DFT results

BaSr5Zr6O18 (space group P-6m2, hexagonal) / DFT (PBEsol) / mean electronic relative permittivity: 4.477 / long-wavelength refractive index (mean over directions): 2.116 / birefringence (extraordinary less ordinary index): -0.009
BaAl2O4 (space group Ama2, orthorhombic) / r²SCAN+D4 / mean electronic relative permittivity: 2.876 / long-wavelength refractive index (mean over directions): 1.696; vs experimental value: BaAl2O4 (P63): refractive index 1.683 (at 589 nm)
ordered GaTa0.5Nb0.5O4 (space group Cm, monoclinic) / r²SCAN+D3(BJ) / mean electronic relative permittivity: 4.084 / long-wavelength refractive index (mean over directions): 2.021
B3P2Sb (space group Imm2, orthorhombic) / DFT (PBEsol) (remark: doubtful) / mean electronic relative permittivity: 10.49 / long-wavelength refractive index (mean over directions): 3.239
Cs2TiBr5I (space group I4mm, tetragonal), (110) biaxial strain, ε = -0.5% / DFT (PBEsol) (remark: doubtful) / mean electronic relative permittivity: 4.513 / long-wavelength refractive index (mean over directions): 2.124
LuTiNO2 (space group I212121, orthorhombic) / r2SCAN meta-GGA / mean electronic relative permittivity: 7.131 / long-wavelength refractive index (mean over directions): 2.671
ordered KCl0.2I0.8 (space group Immm, orthorhombic) / DFT (PBEsol) / mean electronic relative permittivity: 2.859 / long-wavelength refractive index (mean over directions): 1.691
Cu2InScSe3S (space group P1, triclinic) / r2SCAN meta-GGA (remark: doubtful) / mean electronic relative permittivity: 8.463 / long-wavelength refractive index (mean over directions): 2.909
SrLi2GeS2Se2 (space group C2, monoclinic) / r²SCAN+D3(BJ) / mean electronic relative permittivity: 4.908 / long-wavelength refractive index (mean over directions): 2.215
zinc blende AlSb / r2SCAN meta-GGA / mean electronic relative permittivity: 10.21 / long-wavelength refractive index (mean over directions): 3.195 / birefringence (extraordinary less ordinary index): 0.000; vs experimental value: electronic permittivity 10.2 (cubic), refractive index 3.2 (298 K)
Na3Ag2AuF6 (space group C2/m, monoclinic), (001) biaxial strain, ε = -0.8% / r²SCAN+D3(BJ)-ATM / mean electronic relative permittivity: 3.255 / long-wavelength refractive index (mean over directions): 1.804
GeSi5 (space group Imm2), -0.75% uniaxial strain along [010] / DFT (PBEsol) (remark: doubtful) / mean electronic relative permittivity: 13.86 / mean lattice thermal conductivity at 300 K: 53.17 W/(m K) / mean lattice thermal conductivity at 300 K with a single isotope of each element: 57.85 W/(m K) / long-wavelength refractive index (mean over directions): 3.723